PuMnCd2O6 in R-3 | r²SCAN+U | electron DOS effective mass: 3.1 m_e | CB effective density of states at 300 K: 1.4e+20 per cm³ | energy offset of the next same-spin conduction band: 0.13 eV | energy of the opposite-spin conduction band minimum above the CBM: 0.88 eV | hole mass: 1.4 m_e | hole DOS mass mdh: 0.80 m_e
IrRhNi in Imm2 | DFT-r2SCAN | occupation n_3d per Ni atom: 8.8 | centre of gravity of the occupied Ni 3d states with respect to the Fermi energy: -1.96 eV | occupation n_4d per Rh atom: 8.2 | centre of gravity of the occupied Rh 4d states with respect to the Fermi energy: -3.52 eV | occupation n_5d per Ir atom: 7.9 | centre of gravity of the occupied Ir 5d states with respect to the Fermi energy: -3.86 eV